Relaxed structures from a DFT study of these cases:
- the sublimation Zn2(C6H19N4Si)2(hmds)2(s) → Zn2(C6H19N4Si)2(hmds)2(g) (C6H19N4Si has SMILES CN(C)[Si]([NH-])(N(C)C)N(C)C); molecular crystal
- the sublimation 1/2 Zn2(C6H19N4Si)2(hmds)2(s) → ZnC12H37N5Si3(g) (C6H19N4Si has SMILES CN(C)[Si]([NH-])(N(C)C)N(C)C); molecular crystal
- solid Zn2(C6H19N4Si)2(hmds)2 (C6H19N4Si has SMILES CN(C)[Si]([NH-])(N(C)C)N(C)C); molecular crystal
- gaseous Zn2(C6H19N4Si)2(hmds)2 (C6H19N4Si has SMILES CN(C)[Si]([NH-])(N(C)C)N(C)C)
- gaseous ZnC12H37N5Si3, the monomer of Zn2(C6H19N4Si)2(hmds)2 (C6H19N4Si has SMILES CN(C)[Si]([NH-])(N(C)C)N(C)C)

They can include metastable forms, forms that only their symmetry keeps from distorting, and reference structures, such as a clean host or a free molecule. Many lattices were held, and may come from another functional.

The crystal (ZnC12H37N5Si3), relaxed in rev-vdW-DF2 with the lattice free:
{"group": "P2_1/c", "cell": {"a": 8.918, "b": 21.672, "c": 10.836, "beta": 100.18}, "sites": [["C", "4e", 0.0737, 0.0944, 0.6731], ["C", "4e", 0.0892, 0.5665, 0.2766], ["C", "4e", 0.09, 0.2001, 0.9163], ["C", "4e", 0.131, 0.6659, 0.3738], ["C", "4e", 0.1957, 0.6671, 0.9421], ["C", "4e", 0.2125, 0.5273, 0.954], ["C", "4e", 0.2445, 0.1418, 0.3428], ["C", "4e", 0.3047, 0.214, 0.0832], ["C", "4e", 0.3888, 0.7081, 0.6823], ["C", "4e", 0.4058, 0.0682, 0.2594], ["C", "4e", 0.4644, 0.5865, 0.5627], ["C", "4e", 0.4675, 0.1029, 0.6575], ["H", "4e", 0.0047, 0.6696, 0.6244], ["H", "4e", 0.0248, 0.5231, 0.272], ["H", "4e", 0.0412, 0.2453, 0.9375], ["H", "4e", 0.0592, 0.5895, 0.1842], ["H", "4e", 0.0893, 0.6907, 0.2847], ["H", "4e", 0.11, 0.0767, 0.5877], ["H", "4e", 0.113, 0.6953, 0.4519], ["H", "4e", 0.1167, 0.142, 0.6874], ["H", "4e", 0.1323, 0.0668, 0.7524], ["H", "4e", 0.1368, 0.1677, 0.3214], ["H", "4e", 0.143, 0.666, 0.0272], ["H", "4e", 0.1504, 0.7079, 0.887], ["H", "4e", 0.1601, 0.5277, 0.0389], ["H", "4e", 0.1612, 0.2088, 0.8438], ["H", "4e", 0.1849, 0.017, 0.4055], ["H", "4e", 0.2122, 0.5553, 0.2911], ["H", "4e", 0.2146, 0.0412, 0.9468], ["H", "4e", 0.2471, 0.1174, 0.4328], ["H", "4e", 0.2549, 0.6594, 0.3798], ["H", "4e", 0.2617, 0.242, 0.6169], ["H", "4e", 0.3084, 0.725, 0.6002], ["H", "4e", 0.3189, 0.674, 0.9733], ["H", "4e", 0.3371, 0.5293, 0.9842], ["H", "4e", 0.3386, 0.1761, 0.3578], ["H", "4e", 0.3593, 0.7307, 0.7661], ["H", "4e", 0.361, 0.1278, 0.6621], ["H", "4e", 0.3761, 0.2264, 0.0128], ["H", "4e", 0.3789, 0.1918, 0.1623], ["H", "4e", 0.383, 0.5868, 0.4734], ["H", "4e", 0.4082, 0.0346, 0.1838], ["H", "4e", 0.4279, 0.0431, 0.3496], ["H", "4e", 0.4338, 0.1125, 0.9526], ["H", "4e", 0.4397, 0.0533, 0.6503], ["H", "4e", 0.4957, 0.6168, 0.9302], ["H", "4e", 0.4962, 0.2241, 0.8274], ["H", "4e", 0.499, 0.6015, 0.2402], ["H", "4e", 0.4996, 0.5381, 0.5826], ["N", "4e", 0.0553, 0.606, 0.3787], ["N", "4e", 0.1354, 0.0403, 0.0047], ["N", "4e", 0.1806, 0.1734, 0.0284], ["N", "4e", 0.2072, 0.5928, 0.7075], ["N", "4e", 0.2584, 0.0988, 0.2423], ["Si", "4e", 0.1404, 0.1052, 0.0987], ["Si", "4e", 0.1411, 0.5943, 0.8485], ["Si", "4e", 0.3865, 0.6212, 0.6988], ["Zn", "4e", 0.1019, 0.5463, 0.5676]]}

A free molecule (24 C, 74 H, 10 N, 6 Si and 2 Zn atoms), relaxed in rev-vdW-DF2:
116
pbc="F F F"
H 1.697 3.486 -3.629
H 0.636 3.034 -2.26
H 0.019 2.946 -3.926
H 0.76 1.086 -5.384
H 1.959 -0.077 -4.753
H 2.463 1.58 -5.181
H 0.137 -1.563 -3.833
H -0.496 -0.854 -2.334
H -0.045 -2.579 -2.373
H 2.45 -3.142 -2.509
H 3.597 -1.782 -2.65
H 2.484 -2.159 -3.995
H 4.989 2.315 -2.059
H 3.734 2.211 -3.323
H 5.108 1.068 -3.331
H 5.193 -0.691 -1.498
H 3.866 -0.715 -0.293
H 5.066 0.609 -0.289
H -1.682 -3.543 3.592
H -0.625 -3.05 2.234
H -0.019 -2.964 3.905
H -0.829 -1.144 5.38
H -2.049 -0.003 4.747
H -2.517 -1.677 5.149
H -0.25 1.537 3.909
H 0.432 0.821 2.435
H -0.02 2.548 2.453
H -2.534 3.093 2.538
H -3.671 1.72 2.62
H -2.607 2.087 4.007
H -4.967 -2.413 1.924
H -3.757 -2.299 3.231
H -5.16 -1.191 3.21
H -5.231 0.592 1.412
H -3.861 0.69 0.262
H -5.017 -0.668 0.172
H 0.291 -4.116 0.701
H 1.092 -3.411 -0.726
H 1.494 -5.059 -0.201
H 4.277 -3.21 -0.671
H 4.366 -4.806 0.111
H 5.141 -3.396 0.87
H 3.527 -4.125 3.483
H 2.852 -5.484 2.561
H 1.765 -4.34 3.385
H 2.463 -2.008 4.806
H 2.91 -0.331 5.21
H 1.366 -0.674 4.381
H 3.648 1.253 1.331
H 4.08 1.529 3.032
H 2.384 1.582 2.54
H 5.152 -2.422 3.195
H 5.624 -1.185 2.006
H 5.551 -0.779 3.737
H -0.212 4.044 -0.619
H -1.077 3.406 0.802
H -1.386 5.061 0.24
H -4.256 3.208 0.679
H -4.268 4.846 -0.017
H -5.084 3.512 -0.863
H -3.437 4.207 -3.434
H -2.762 5.544 -2.48
H -1.675 4.407 -3.315
H -2.453 2.12 -4.788
H -1.378 0.755 -4.4
H -2.935 0.46 -5.221
H -4.262 -1.403 -2.835
H -2.502 -1.549 -2.901
H -3.315 -1.241 -1.344
H -5.122 2.528 -3.141
H -5.599 1.274 -1.971
H -5.548 0.901 -3.71
H 1.398 1.705 -0.102
H -1.358 -1.703 0.088
N 2.416 -1.69 1.544
N -2.386 1.725 -1.527
N 1.336 1.394 -3.371
N 1.589 -1.216 -2.299
N 3.627 0.708 -1.845
N -1.374 -1.441 3.357
N -1.647 1.179 2.328
N -3.638 -0.769 1.783
Zn 1.027 -0.816 0.601
Zn -1.009 0.827 -0.59
C 0.909 2.778 -3.292
C 1.646 0.977 -4.73
C 0.241 -1.57 -2.727
C 2.579 -2.112 -2.889
C 4.395 1.616 -2.68
C 4.469 -0.06 -0.94
C -0.91 -2.813 3.267
C -1.71 -1.049 4.716
C -0.316 1.54 2.8
C -2.665 2.056 2.898
C -4.412 -1.71 2.576
C -4.468 -0.002 0.866
C 1.248 -4.046 0.16
C 4.257 -3.724 0.302
C 2.703 -4.421 2.814
C 2.428 -0.966 4.448
C 3.335 1.058 2.368
C 5.058 -1.356 2.936
C -1.182 4.031 -0.099
C -4.199 3.773 -0.264
C -2.618 4.484 -2.752
C -2.433 1.071 -4.452
C -3.324 -0.999 -2.418
C -5.041 1.456 -2.903
N 1.02 0.875 -0.573
N -1.003 -0.872 0.575
Si 2.652 -3.379 1.238
Si 3.262 -0.794 2.763
Si -2.593 3.413 -1.195
Si -3.25 0.867 -2.762
Si 1.924 0.487 -2.024
Si -1.946 -0.521 2.012

A free molecule (24 C, 74 H, 10 N, 6 Si and 2 Zn atoms), relaxed in rev-vdW-DF2:
116
pbc="F F F"
H -2.451 -3.018 1.075
H -0.925 -2.196 0.686
H -2.044 -2.65 -0.627
H -4.244 -1.431 -0.783
H -4.598 -0.149 0.403
H -4.539 -1.857 0.92
H -4.979 1.957 1.14
H -3.494 1.904 0.135
H -3.72 3.2 1.339
H -3.489 2.702 3.723
H -3.14 1.031 4.245
H -4.76 1.453 3.619
H -2.545 -2.718 4.057
H -3.697 -1.854 3
H -3.405 -1.274 4.66
H -1.169 -0.095 5.13
H 0.029 -0.088 3.796
H -0.384 -1.615 4.61
H -0.028 0.088 -3.797
H 0.382 1.617 -4.608
H 1.166 0.098 -5.135
H 2.546 2.716 -4.063
H 3.7 1.852 -3.007
H 3.405 1.272 -4.667
H 2.476 3.017 -1.083
H 0.947 2.2 -0.692
H 2.071 2.648 0.62
H 4.268 1.409 0.768
H 4.608 0.131 -0.427
H 4.559 1.842 -0.934
H 3.479 -2.712 -3.733
H 3.139 -1.039 -4.251
H 4.755 -1.469 -3.619
H 4.959 -1.992 -1.145
H 3.474 -1.92 -0.141
H 3.685 -3.22 -1.344
H -1.826 -0.99 -3.82
H -2.656 -1.274 -2.274
H -3.577 -1.272 -3.791
H -5.146 0.819 -1.663
H -5.553 0.77 -3.395
H -5.212 2.325 -2.601
H -3.59 1.305 -5.527
H -1.876 1.675 -5.218
H -3.129 2.884 -4.859
H -0.809 3.949 -4.096
H -0.24 5.161 -2.92
H 0.471 3.524 -2.933
H -1.45 5.072 0.081
H -0.031 4.025 -0.033
H -1.528 3.418 0.719
H -3.121 5.567 -2.054
H -3.789 4.298 -3.101
H -4.108 4.263 -1.35
H 1.818 1.006 3.792
H 2.674 1.282 2.258
H 3.57 1.284 3.791
H 5.552 -0.75 3.384
H 5.211 -2.321 2.623
H 5.142 -0.835 1.654
H 3.122 -2.865 4.868
H 3.593 -1.285 5.527
H 1.876 -1.647 5.225
H 0.813 -3.935 4.115
H -0.47 -3.52 2.952
H 0.246 -5.154 2.945
H 1.494 -5.052 -0.091
H 0.021 -4.091 0.08
H 1.46 -3.386 -0.699
H 3.789 -4.286 3.114
H 4.106 -4.257 1.363
H 3.121 -5.559 2.071
H -0.262 1.555 1.58
H 0.26 -1.548 -1.579
N -2.035 1.791 -1.923
N 2.032 -1.785 1.927
N -2.639 -0.958 0.518
N -3.228 1.302 2.152
N -1.835 -0.889 3.26
N 1.837 0.887 -3.265
N 2.655 0.954 -0.529
N 3.217 -1.316 -2.158
Zn -1.023 0.6 -0.833
Zn 1.022 -0.597 0.833
C -1.985 -2.265 0.408
C -4.074 -1.099 0.255
C -3.881 2.122 1.142
C -3.673 1.633 3.498
C -2.919 -1.718 3.766
C -0.795 -0.656 4.246
C 0.795 0.657 -4.248
C 2.92 1.716 -3.772
C 2.008 2.264 -0.415
C 4.092 1.084 -0.271
C 3.666 -1.645 -3.503
C 3.859 -2.144 -1.148
C -2.748 -0.781 -3.255
C -4.916 1.266 -2.642
C -2.898 1.808 -4.83
C -0.468 4.09 -3.058
C -1.129 4.032 -0.102
C -3.343 4.488 -2.112
C 2.748 0.792 3.243
C 4.913 -1.261 2.643
C 2.896 -1.787 4.834
C 0.47 -4.082 3.078
C 1.119 -4.036 0.12
C 3.343 -4.48 2.126
N -0.545 0.648 1.197
N 0.545 -0.641 -1.196
Si -3.089 1.075 -3.097
Si -1.76 3.498 -1.812
Si 3.088 -1.065 3.097
Si 1.757 -3.494 1.826
Si -2.056 0.072 1.846
Si 2.058 -0.074 -1.851

A free molecule (12 C, 37 H, 5 N, 3 Si and 1 Zn atoms), relaxed in rev-vdW-DF2:
58
pbc="F F F"
H -2.793 0.18 1.263
H 0.601 2.596 -2.007
H 0.039 2.476 -0.317
H 1.474 1.549 -0.851
H 1.075 -0.37 -2.496
H -0.617 -0.764 -2.915
H 0.145 0.721 -3.557
H -2.36 -2.393 -2.386
H -2.525 -2.021 -0.642
H -3.98 -2.259 -1.652
H -4.629 -0.518 -3.239
H -3.686 0.993 -3.319
H -3.035 -0.508 -4.041
H -2.089 4.19 -2.085
H -1.555 2.73 -2.964
H -3.245 3.287 -3.101
H -4.799 2.844 -1.111
H -4.04 2.22 0.384
H -3.692 3.879 -0.162
H 1.473 2.45 1.985
H 0.211 1.825 3.077
H 1.72 2.473 3.747
H 0.796 -0.786 4.736
H 2.309 -0.056 5.329
H 2.336 -1.651 4.537
H 4.5 -0.543 2.53
H 4.393 1.019 3.366
H 4.15 0.937 1.603
H 4.265 -1.185 0.041
H 3.77 -2.524 -1.022
H 3.026 -0.915 -1.204
H -0.118 -3.361 0.467
H 1.083 -3.881 -0.736
H 0.224 -2.345 -0.96
H 3.614 -2.907 2.568
H 2.025 -3.698 2.706
H 3.189 -4.235 1.468
Zn -0.308 -0.24 1.055
N -1.996 0.313 0.646
N -0.4 0.777 -1.492
N -2.992 -0.407 -1.905
N -2.727 2.346 -1.257
N 1.381 -0.74 1.557
C 0.469 1.902 -1.151
C 0.069 0.058 -2.668
C -2.958 -1.833 -1.634
C -3.608 -0.094 -3.183
C -2.39 3.171 -2.4
C -3.866 2.841 -0.507
C 1.301 1.883 2.915
C 1.868 -0.654 4.514
C 3.956 0.415 2.554
C 3.403 -1.644 -0.468
C 0.682 -3.003 -0.202
C 2.787 -3.351 1.99
Si -2.09 0.761 -1
Si 2.108 0.18 2.841
Si 2.053 -2.129 0.756

A free molecule (12 C, 37 H, 5 N, 3 Si and 1 Zn atoms), relaxed in rev-vdW-DF2:
58
pbc="F F F"
H 0.58 2.837 1.024
H 2.575 4.62 -2.061
H 2.362 3.934 -0.423
H 3.789 3.492 -1.392
H 3.495 1.821 -3.257
H 1.829 1.334 -3.679
H 2.391 2.99 -4.032
H 1.894 -0.788 -2.629
H 2.284 -0.151 -1.007
H 1.201 -1.567 -1.178
H -1.098 -1.156 -2.219
H -1.55 0.531 -2.594
H -0.336 -0.318 -3.596
H -1.265 4.515 -3.208
H 0.144 3.513 -3.643
H -1.513 2.89 -3.902
H -2.899 2.367 -1.768
H -2.064 2.585 -0.199
H -2.523 4.007 -1.178
H -1.365 -3.012 -0.74
H -1.294 -4.195 0.584
H -2.871 -3.671 -0.053
H -2.158 -3.381 3.475
H -3.737 -2.931 2.799
H -2.817 -1.755 3.77
H -3.982 -0.909 0.504
H -2.553 -0.141 -0.213
H -3.075 0.303 1.435
H -0.327 -2.114 4.92
H 1.431 -2.138 5.203
H 0.612 -0.61 4.795
H 2.621 -0.178 2.415
H 2.858 -1.494 1.239
H 3.394 -1.691 2.924
H 0.071 -4.382 2.766
H 1.211 -4.119 1.424
H 1.816 -4.315 3.088
Zn 0.069 0.36 1.065
N 0.518 2.011 0.435
N 1.977 2.572 -1.981
N 0.331 0.31 -1.666
N -0.839 2.933 -1.873
N -0.313 -1.288 1.768
C 2.704 3.707 -1.444
C 2.44 2.162 -3.292
C 1.481 -0.591 -1.618
C -0.71 -0.178 -2.56
C -0.868 3.482 -3.217
C -2.139 2.97 -1.225
C -1.853 -3.329 0.196
C -2.725 -2.554 3.018
C -2.968 -0.538 0.729
C 0.634 -1.692 4.585
C 2.596 -1.274 2.286
C 1.008 -3.877 2.479
Si 0.502 2.018 -1.274
Si -1.9 -1.918 1.446
Si 0.925 -2.013 2.75

A free molecule (12 C, 37 H, 5 N, 3 Si and 1 Zn atoms), relaxed in rev-vdW-DF2:
58
pbc="F F F"
H 1.144 -0.597 -2.508
H 2.417 2.232 1.701
H 0.889 1.436 1.232
H 2.42 0.51 1.242
H 4.065 0.874 -0.522
H 3.742 2.098 -1.784
H 4.156 2.61 -0.121
H 2.228 1.784 -4.957
H 0.892 0.777 -4.323
H 0.559 2.415 -4.938
H 1.188 4.372 -3.543
H 2.074 4.084 -2.016
H 2.893 3.844 -3.584
H -1.325 3.497 0.624
H 0.454 3.588 0.457
H -0.6 4.392 -0.738
H -1.752 3.063 -2.427
H -1.714 1.276 -2.311
H -2.613 2.234 -1.101
H -2.909 0.468 0.51
H -3.155 -0.602 -0.895
H -4.418 -0.462 0.341
H -3.159 -3.704 -0.481
H -4.456 -3.503 0.723
H -2.977 -4.397 1.146
H -2.58 -2.478 3.623
H -4.071 -1.646 3.136
H -2.567 -0.718 3.361
H -0.149 -1.622 4.089
H 1.531 -2.207 4.038
H 1.08 -0.708 3.188
H 1.791 -3.504 -0.009
H 2.727 -3.375 1.498
H 2.348 -1.912 0.573
H -1.13 -4.412 3.012
H -0.411 -5.072 1.523
H 0.567 -4.932 3.005
Zn -0.189 -0.969 -0.504
N 0.532 -0.05 -1.902
N 2.186 1.877 -0.379
N 1.508 2.328 -3.037
N -0.504 2.261 -0.885
N -0.848 -1.926 0.904
C 1.965 1.497 1.007
C 3.6 1.864 -0.721
C 1.287 1.8 -4.371
C 1.933 3.718 -3.044
C -0.487 3.489 -0.099
C -1.701 2.204 -1.723
C -3.327 -0.501 0.191
C -3.362 -3.529 0.588
C -2.979 -1.67 2.99
C 0.738 -1.723 3.445
C 1.944 -2.888 0.893
C -0.213 -4.439 2.402
Si 0.957 1.59 -1.574
Si -2.569 -1.922 1.167
Si 0.351 -2.716 1.89
